DFT results

Formula; Space group; Case; Functional; Remark; Distance from the F atom to its nearest neighbour, Zr (charge +3) [Å]; Distance from the F atom to its nearest neighbour, Zr (charge +1) [Å]
monoclinic ZrO2; P21/c; interstitial F; DD-RSH-CAM; the guest may have taken a host atom's site; 2.19; 2.16